Simulation summary

[PET-OMat-S (machine-learned potential)] Sc₃Rh₂ (space group P3̄m1): elastic stiffness c44 = 38.62 GPa, Poisson's ratio (Voigt–Reuss–Hill average) = 0.378, vL (polycrystal) = 4.923 km/s, polycrystalline transverse sound velocity = 2.178 km/s, Debye temperature from elastic constants = 270.4 K
[EAM (force field)] Al₂Mo₅ (space group R3̄m): elastic stiffness c44 = 70.72 GPa, frequency of the highest optical mode at Γ in the computed cell = 275.6 cm-1, Poisson's ratio (Voigt–Reuss–Hill average) = 0.309, vL (polycrystal) = 5.837 km/s, polycrystalline transverse sound velocity = 3.067 km/s, Debye temperature from elastic constants = 404.0 K
[PET-OMat-S (machine-learned potential)] ZrCuAl (space group P6̄2m): elastic stiffness c44 = 92.98 GPa, Poisson's ratio (Voigt–Reuss–Hill average) = 0.284, vL (polycrystal) = 5.673 km/s, polycrystalline transverse sound velocity = 3.114 km/s, Debye temperature from elastic constants = 404.5 K
[MACE-MPA-0 (machine-learned potential)] La8SbAs4S3 (space group R-3m): elastic stiffness c44 = 51.69 GPa, frequency of the highest optical mode at Γ in the computed cell = 198.9 cm-1, ΔH_mix relative to La₈As₅S₃ (R3̄m) and La₈Sb₅S₃ (R3̄m) = 11.10 meV atom⁻¹, Poisson's ratio (Voigt–Reuss–Hill average) = 0.257, vL (polycrystal) = 4.489 km/s, polycrystalline transverse sound velocity = 2.567 km/s
[PET-OMat-S (machine-learned potential)] BaCa₃Sr₄Cd₈ (space group R3m): elastic stiffness c44 = 9.66 GPa, frequency of the highest optical mode at Γ in the computed cell = 150.6 cm-1, Poisson's ratio (Voigt–Reuss–Hill average) = 0.328, vL (polycrystal) = 2.555 km/s, polycrystalline transverse sound velocity = 1.292 km/s, Debye temperature from elastic constants = 130.2 K
[PET-OMat-S (machine-learned potential)] Cs₂NiBr₅ (space group I4mm): elastic stiffness c44 = 5.11 GPa, Poisson's ratio (Voigt–Reuss–Hill average) = 0.291, vL (polycrystal) = 1.904 km/s, polycrystalline transverse sound velocity = 1.033 km/s, Debye temperature from elastic constants = 100.7 K
[PET-OMat-S (machine-learned potential)] Y₃RuAu₂ (space group P4/mmm): elastic stiffness c44 = 35.89 GPa, Poisson's ratio (Voigt–Reuss–Hill average) = 0.326, vL (polycrystal) = 3.821 km/s, polycrystalline transverse sound velocity = 1.943 km/s, Debye temperature from elastic constants = 231.0 K
[MACE-MPA-0+D3(BJ) (machine-learned potential)] InAl₂NP₂ (space group I4̄m2): elastic stiffness c44 = 40.57 GPa, Poisson's ratio (Voigt–Reuss–Hill average) = 0.344, empirical-model Hv = 5.692 GPa, vL (polycrystal) = 6.418 km/s, polycrystalline transverse sound velocity = 3.127 km/s, Debye temperature from elastic constants = 402.3 K